DFT results

When the gas-phase dissociative ionization e⁻ + ZrCpMe → ZrCp + CH3⁺ + 2 e⁻ is calculated with PBE0-D3(BJ)//ωB97X-D3(BJ) (remark: not checked against measurements; a ground state's spin is unsure), the thermodynamic threshold energy at 0 K is 12.91 eV.